4H-SiC (P63mc), vanadium (V, which isn't a vacancy) on Si's site next to interstitial C, 4H polytype, charge 0, spin 1/2, on the quasi-cubic site of Si, about Cs symmetry, nucleus: C with 1 C at 1.34 Å, 1 Si at 1.75 Å and 1 V at 1.87 Å, part of the defect, 1.87 Å from the atom with the most spin; PBEsol on HSE06 geometries; isotropic ¹³C hyperfine coupling a: 5.58 MHz; axial ¹³C hyperfine coupling b (A∥ = a + 2b): 16.0 MHz; net spin on the atom (in its Voronoi cell): 0.172 electrons